Computed values

RhSi [#62], S_i diffusion, kick-out of Si by S, rate-limiting saddle for 3D diffusion, S coordinated by 5 Rh + 3 Si | r2SCAN (remark: rough, from a coarse k-mesh) | V_rel: 18.5 Å3
Si, substitutional Se next to substitutional Ga (Se_Si–Ga_Si), charge-state-specific ground-state geometry | r2SCAN | relaxation volume ΔV_rel of the 0 charge state: 7.0 Å3 | strain derivative of the formation energy in charge state 0 under tensile biaxial strain in the (001) plane: -54 meV/% | strain derivative of the defect formation energy for uniaxial stress along [110] (tensile strain positive), charge state 0, minimum over defect orientations: -38 meV/% | maximum ∂E_form/∂ε over orientations, uniaxial tension along [110] with lateral relaxation, charge state 0: -12 meV/%
cubic Y2O3 [Ia-3], La on Y's site next to a vacancy of Y, in the lowest form on its migration path | HSE06 (remark: a rival form or path lies close; not checked against measurements) | relaxation volume ΔV_rel of the -3 charge state, Fermi energy at the valence band edge: 22.4 Å3 | charge-state -3 relaxation volume, Fermi level pinned to the conduction band edge: 8.5 Å3
InP, native In interstitial (In_i), charge-state-specific ground-state geometry | HSE06 | relaxation volume ΔV_rel of the +1 charge state, Fermi energy at the valence band edge: 31.9 Å3 | charge-state +1 relaxation volume, Fermi level pinned to the conduction band edge: 46.1 Å3 | slope of defect formation energy vs. (001) biaxial tensile strain, charge state +1, Fermi level at VBM: -128 meV/% | rate of change of formation energy with axial tensile strain, stress applied along [110] only, charge +1, electron chemical potential at the valence band maximum: -63 meV/%
α-Al2O3 [#167], Zr on the Al site next to Hf on the Al site (Zr_Al–Hf_Al), charge-state-specific ground-state geometry | r2SCAN (remark: not checked against measurements) | relaxation volume ΔV_rel of the 0 charge state: 22.6 Å3 | strain derivative of the formation energy in charge state 0 under tensile biaxial strain in the (001) plane: -714 meV/% | slope of defect formation energy vs. axial tensile strain, uniaxial stress in the [100] direction, q = 0: -252 meV/%
monoclinic HfO2, C on the O site next to Ba on the Hf site (C_O–Ba_Hf), charge-state-specific ground-state geometry | r2SCAN (remark: not checked against measurements) | relaxation volume ΔV_rel of the +2 charge state, Fermi energy at the valence band edge: 17.4 Å3 | charge-state +2 relaxation volume, Fermi level pinned to the conduction band edge: 19.1 Å3 | slope of defect formation energy vs. (001) biaxial tensile strain, charge state +2, Fermi level at VBM: -238 meV/% | rate of change of formation energy with axial tensile strain, stress applied along [100] only, charge +2, electron chemical potential at the valence band maximum: -26 meV/%
C [Fd-3m], Mg on C's site next to interstitial H, in its lowest form at each charge | HSE06 (remark: the spin is unsure) | relaxation volume ΔV_rel of the +1 charge state, Fermi energy at the valence band edge: 13.0 Å3 | charge-state +1 relaxation volume, Fermi level pinned to the conduction band edge: 13.8 Å3 | slope of defect formation energy vs. (001) biaxial tensile strain, charge state +1, Fermi level at VBM: -670 meV/% | strain sensitivity of the defect formation energy under [110] uniaxial tensile stress, signed minimum over orientations (q = +1, Fermi level at VBM): -358 meV/% | max. dE_f/dε over orientations (uniaxial stress ∥ [110], tensile ε > 0, q = +1, EF = E_VBM): -306 meV/%
GaN, N vacancy defect next to In on the Ga site (v_N–In_Ga), charge-state-specific ground-state geometry | r2SCAN (remark: not checked against measurements) | relaxation volume ΔV_rel of the 0 charge state: 4.4 Å3 | strain derivative of the formation energy in charge state 0 under tensile biaxial strain in the (001) plane: -1 meV/% | strain derivative of the defect formation energy for uniaxial stress along [100] (tensile strain positive), charge state 0, minimum over defect orientations: -6 meV/% | maximum ∂E_form/∂ε over orientations, uniaxial tension along [100] with lateral relaxation, charge state 0: 10 meV/%
HfZrO4 [#7], Ta on the Hf site next to La on the Hf site (Ta_Hf–La_Hf), ordered phase of the alloy, minimum-energy defect configuration at each q | HSE06 (remark: not checked against measurements) | relaxation volume ΔV_rel of the -1 charge state, Fermi energy at the valence band edge: 13.0 Å3 | charge-state -1 relaxation volume, Fermi level pinned to the conduction band edge: 11.2 Å3
zinc-blende GaAs [F-43m], Pt on Ga's site, in its lowest form at each charge | DD-r2SCAN (remark: the spin is unsure) | relaxation volume ΔV_rel of the +1 charge state, Fermi energy at the valence band edge: -0.4 Å3 | charge-state +1 relaxation volume, Fermi level pinned to the conduction band edge: 17.7 Å3 | (dE_f/dε_∥)_min over orientations, (001) biaxial strain, tension positive, q = +1, EF = E_VBM: -59 meV/% | maximum dE_f/dε over defect orientations for biaxial tensile strain in the (001) plane, q = +1, EF at the VBM: 125 meV/% | strain sensitivity of the defect formation energy under [110] uniaxial tensile stress, signed minimum over orientations (q = +1, Fermi level at VBM): -29 meV/% | max. dE_f/dε over orientations (uniaxial stress ∥ [110], tensile ε > 0, q = +1, EF = E_VBM): 61 meV/%
4H-SiC [#186], N in an interstitial position next to As on the Si site (N_i–As_Si), charge-state-specific ground-state geometry | HSE06 (remark: not checked against measurements) | relaxation volume ΔV_rel of the 0 charge state: 11.9 Å3 | strain derivative of the formation energy in charge state 0 under tensile biaxial strain in the (001) plane: -436 meV/% | strain derivative of the defect formation energy for uniaxial stress along [100] (tensile strain positive), charge state 0, minimum over defect orientations: -245 meV/% | maximum ∂E_form/∂ε over orientations, uniaxial tension along [100] with lateral relaxation, charge state 0: -48 meV/%
ZrSiO4 [I41/amd], interstitial Ge, in the lowest form on its migration path | HSE06 (remark: depends on the cell's size; a rival form or path lies close; not checked against measurements) | relaxation volume ΔV_rel of the +4 charge state, Fermi energy at the valence band edge: 16.5 Å3 | charge-state +4 relaxation volume, Fermi level pinned to the conduction band edge: 34.1 Å3